## Ag4 Ba2 Pb1 Sn3 (P-4m2)
vdW-DF-cx results
remark: doubtful: it includes the strain energy of another functional's geometry
ΔE_f: -0.4 eV atom⁻¹

## F6 Li1 Rb2 Rh1 (Fm-3m)
DFT (PBEsol) results
ΔE_f: -2.4 eV atom⁻¹

## Dy1 Ru2 Si2 (I4/mmm)
MS-PBEl results
ΔE_f: -0.8 eV atom⁻¹

## Al1 Mn3 V2 (P4/mmm)
PET-OMat-S (machine-learned potential) results
ΔE_f: -0.3 eV atom⁻¹

## Bi1 Ga1 In4 P4 (R3m)
DFT-LDA results
remark: doubtful: it includes the strain energy of another functional's geometry
ΔE_f: -0.1 eV atom⁻¹

## ordered Mg0.5Cd0.5Te (Cm), Cm order with 54% unlike pairs
DFT (r2SCAN) results
ΔE_f: -0.8 eV atom⁻¹

## K2SI3Br3 (Fmm2)
hybrid DFT (HSE06) results
ΔE_f: -0.7 eV atom⁻¹

## Ca3 Mg1 S4 (Cmmm)
DFT (r2SCAN) results
ΔE_f: -2.2 eV atom⁻¹